crystal & system & method & remark & result \\
\hline
RhCl(CO)$_{2}$ on Al/Rh-terminated RhAl(110) in the presence of preadsorbed chlorine (5.9 × 10¹⁴ atoms/cm²) & A = 1.01 nm² & rev-vdW-DF2 & an adsorbed state may be short-lived & largest C-O bond length inside the adsorbate 1.17 Å; internal Rh-Cl bond length of the adsorbate 2.54 Å \\
Rh(C2H4)2(acac) adsorbed on Rh(111) precovered with 1.3 acac per nm² & 1.57 nm² cell, acac: acetylacetonate & rev-vdW-DF2 & - & largest C-O bond length inside the adsorbate 1.40 Å \\
Co(CO)$_{4}$ adsorbate on the Si termination of CoSi$_{2}$(111) with an existing CH$_{3}$ adlayer (5.4 CH$_{3}$ nm⁻²) & A = 1.12 nm² & rev-vdW-DF2 & the surface itself rearranges & largest C-O bond length inside the adsorbate 1.29 Å \\
IrCl(CO)3 adsorbed on Si-terminated IrSi(011) (axes b < a < c) precovered with 3.8 N(CH3)2 per nm² & A = 1.57 nm² & rev-vdW-DF2 & it may split as it lands & largest C-O bond length inside the adsorbate 1.30 Å; internal Ir-Cl bond length of the adsorbate 2.63 Å \\